When the gas-phase dissociative ionization e⁻ + TePhCl → TeCl + Ph⁺ + 2 e⁻ is calculated with CCSD(T)//ωB97X-D3(BJ) (remark: not checked against measurements), the reaction threshold energy from thermochemistry at 0 K is 10.96 eV.
We ran DFT-r2SCAN on a vacancy–carbon defect pair (VO–CO) in alpha-quartz silica [P3221] (spin magnetic moments of 1 and 2 μB in charge states +1 and 0, respectively) (remark: the spin is unsure; a lower electronic state was found; one vibration describes it poorly; such values missed their lab check) and found that its dimensionless Huang–Rhys coupling constant S for the defect relaxing in charge state +1 from its charge 0 geometry is 56, its effective vibrational energy ħΩ of the charge +1 state along the +1/0 configuration coordinate is 33 meV, its dimensionless Huang–Rhys coupling constant S for the defect relaxing in charge state 0 from its charge +1 geometry is 54 and its effective vibrational energy ħΩ of the charge 0 state along the +1/0 configuration coordinate is 48 meV.
When an O atom (neighbours In at 2.00 Å (which has 5 O), In at 2.04 Å (5 O), In at 2.10 Å (5 O); 2.44 Å from the defect) at an O vacancy holding two H (charge 0; as two H on metals; the missing O was bonded to 1 In, 1 Ga and 2 Zn; nearest metals Ga at 1.6 Å, Zn at 1.9 Å, In at 2.5 Å, Zn at 2.7 Å and Zn at 3.4 Å) in amorphous In-Ga-Zn oxide (In:Ga:Zn = 4:2:3) is calculated with HSE06 on r2SCAN geometries (remark: such values missed their lab check; a learned potential made the glass), the nuclear quadrupole coupling constant C_Q of ¹⁷O is 5.90 MHz and the quadrupole asymmetry parameter η is 0.48.
We ran CCSD(T)//ωB97X-D3(BJ) on the homogeneous gas reaction WOF4 + HBr → W(OH)BrF4 (addition route) (remark: not checked against measurements; its basis overbinds saddles with such heavy atoms, so the barrier is probably too low) and found that its singlet TS enthalpy relative to isolated reactants (T = 298 K) is 89.9 kJ mol⁻¹.
We ran LAK ΔSCF on r2SCAN geometries on an O atom (neighbours Ga at 1.88 Å (which has 4 O), In at 2.10 Å (6 O), In at 2.25 Å (5 O), Zn at 2.44 Å (5 O); 3.33 Å from the defect) at an O vacancy (charge +2; the missing O was bonded to 3 In and 1 Ga; nearest metals Ga at 2.0 Å, In at 2.3 Å, In at 2.4 Å, In at 2.9 Å and In at 3.5 Å) in amorphous In-Ga-Zn oxide (In:Ga:Zn = 10:1:1) (remark: not checked against measurements; a learned potential made the glass; includes a lasting rearrangement of the glass; without the cell's charged background, about 0.2 eV higher per unit of positive charge) and found that its O 1s binding energy relative to the average for oxygen in the defect-free film is 0.30 eV.
When a nitrogen–carbon defect pair (NC–CSi) in 4H-silicon carbide (polytype 4H, total charge Q = 0, local symmetry Cs) is calculated with HSE06 at r2SCAN's lattice, the mean separation of the defect's carbon atom from 3 neighbouring carbon atoms is 1.567 Å and the mean separation of the defect's nitrogen atom from 3 neighbouring silicon atoms is 1.769 Å.
We ran PBEsol on rescaled r2SCAN geometries on an isolated 1.19 nm thick (101) slab of MoSi2 (molybdenum disilicide) [I4/mmm] (12-atomic-layer slab, both surfaces Si-terminated, unrelaxed spacing of 0.99 Å to the subsurface Mo layer, ordered H adlayer (7.4 atoms/nm²) on the top surface, T = 300 K, transport along [010]) (remark: not checked against measurements) and found that its ballistic conductance per unit width at E − E_F = -0.2 eV is 6.49 G₀/nm, its ballistic conductance per unit width at E − E_F = -0.1 eV is 5.88 G₀/nm, its ballistic conductance per unit width at E − E_F = +0.1 eV is 4.61 G₀/nm and its ballistic conductance per unit width at E − E_F = +0.2 eV is 4.39 G₀/nm.
We ran DFT-HSE06 on manganese on the zirconium site (MnZr) in monoclinic zirconia [P21/c] (charge +1, spin 2, about C1 symmetry, nucleus: Zr with 7 O at 2.04 to 2.28 Å, 3.14 Å from the atom with the most spin) and found that its spin density integrated over the atom's Voronoi cell is 0.001 electrons and its atomic s spin population ρ_s (PAW sphere) is 0.002 electrons.
We ran optB88-vdW//rev-vdW-DF2 on the reaction Ru(chd)(CO)3* → Ru(CO)3* + chd* on Al/Ru-terminated RuAl(110) (chd: 1,3-cyclohexadiene) (remark: this method puts whole depositions too far uphill) and found that its reaction energy at infinite separation of the adsorbed species is -0.38 eV.
When an isolated 1.24 nm thick (111) slab of Cu (copper) [Fm-3m] (6 atomic layers thick, top surface covered by an ordered chlorine overlayer at 9 atoms nm⁻²) is calculated with DFT-r2SCAN (remark: this method missed its lab check on elements' work functions), the average work function of the top and bottom surfaces is 5.06 eV.
We ran DFT-PBEsol on the band of the antisymmetric Hf-O stretch of OH bonded to two Hf (one mode per cell) at the reacting site before the step O-H* + O-HfCl3* → (O)2HfCl2* + HCl (earlier: HfCl4 binds at O-H and loses Cl as HCl) on amorphous HfO2 with 6.7 OH per nm² (1.2 nm² cell) (remark: one small patch, and a learned potential made the glass) and found that its ⟨d⟩ of the stretching bonds is 2.116 Å.
When HF/GeO2(110) (rutile, 5.6 molecules nm⁻² adsorbed on the clean surface) (A = 1.07 nm² per surface cell) is calculated with r2SCAN+rVV10 (remark: sensitive to the slab's thickness), the E_VBM − E_vac for the upper half of the slab is -8.35 eV and the LUMO level of the upper half of the slab relative to vacuum is -4.84 eV.